DFT results

[hybrid DFT (HSE06)] α-Al2O3 (space group R-3c), Re on Al's site, net spin 2 μB at charge 0 and 1 μB at charge -1 (remark: such barriers missed their lab check, and real ones can be far lower): classical e⁻ capture barrier (CCD curve crossing, q_initial = 0) = 0.26 eV, electron capture barrier from Marcus theory (initial charge state 0) = 0.20 eV
[HSE06 + one-dimensional multiphonon theory] zinc-blende GaAs, V_Ga-Si_As pair, spin state with total moment 0 μB for defect charge -2 and 1 μB for defect charge -3 (remark: the pair isn't bound at some charges; other routes probably dominate; such values missed their lab check badly, and real capture can be far faster): direct multiphonon electron capture cross-section at room temperature, charge state -2 = 1.2e-19 cm², direct multiphonon electron capture cross-section at 150 K, charge state -2 = 7.5e-20 cm², direct multiphonon electron capture cross-section at 450 K, charge state -2 = 1.3e-19 cm², Cn (300 K, direct multiphonon capture, defect charge q = -2 before capture) = 5.7e-12 cm³/s, activation energy of the electron capture cross-section near 300 K, charge state -2 = 0.01 eV